Simulation summary

(100) ordered Ge0.5Si0.5C surface [No. 40], 10.6 Å thick | DFT-PBEsol | D(E) averaged from about 0.2 eV below to about 0.2 eV above EF: 0.255 states/eV per atom
(100) AuSnBi2 surface [No. 59], 3.9 Å thick | PBEsol+D3(BJ) (remark: doubtful) | D(E) averaged from about 0.2 eV below to about 0.2 eV above EF: 0.538 states/eV per atom
WTi2VC4 [R3m], (11-20) surface, 7.5 Å film | SOGGA | D(E) averaged from about 0.2 eV below to about 0.2 eV above EF: 0.414 states/eV per atom
(11-20) IrRhZn4Si2 surface [No. 187], 10.1 Å thick | DFT-PBEsol | D(E) averaged from about 0.2 eV below to about 0.2 eV above EF: 0.325 states/eV per atom
Hf2WTiC4 [No. 160] | HSE12s | D(E) averaged from about 0.2 eV below to about 0.2 eV above EF: 0.165 states/eV per atom
(11-20) ScAuSi surface [No. 187], 4.2 Å thick | DFT-HSE06 | D(E) averaged from about 0.2 eV below to about 0.2 eV above EF: 0.506 states/eV per atom
Ag3Cu [P4/nmm], (100) surface, 4.3 Å film | DFT-r2SCAN | D(E) averaged from about 0.2 eV below to about 0.2 eV above EF: 0.266 states/eV per atom
Zr2Si [No. 139] | r2SCAN+SOC | D(E) averaged from about 0.2 eV below to about 0.2 eV above EF: 0.571 states/eV per atom
SrIn5 [P6/mmm] | DFT-r2SCAN | D(E) averaged from about 0.2 eV below to about 0.2 eV above EF: 0.470 states/eV per atom
HfTiMoPd [No. 99] | DFT-r2SCAN | D(E) averaged from about 0.2 eV below to about 0.2 eV above EF: 0.641 states/eV per atom | average Fermi velocity: 3.917 10⁵ m/s
(110) YPdAuIn surface [No. 216], 9.6 Å thick | r2SCAN+SOC | D(E) averaged from about 0.2 eV below to about 0.2 eV above EF: 0.572 states/eV per atom
(110) MgNb2Rh3 surface [No. 123], 8.3 Å thick | DFT-r2SCAN | D(E) averaged from about 0.2 eV below to about 0.2 eV above EF: 0.786 states/eV per atom
TiNbRu3Al [Amm2], (010) surface, 4.3 Å film | DFT-r2SCAN | D(E) averaged from about 0.2 eV below to about 0.2 eV above EF: 0.627 states/eV per atom
In4Sn [P4/nbm] | DFT-r2SCAN | D(E) averaged from about 0.2 eV below to about 0.2 eV above EF: 0.462 states/eV per atom
(110) RhSn4 surface [No. 142], 6.6 Å thick | DFT-PBEsol | D(E) averaged from about 0.2 eV below to about 0.2 eV above EF: 0.578 states/eV per atom
(100) VHfTaC3 surface [No. 107], 9.4 Å thick | DFT-r2SCAN | D(E) averaged from about 0.2 eV below to about 0.2 eV above EF: 0.346 states/eV per atom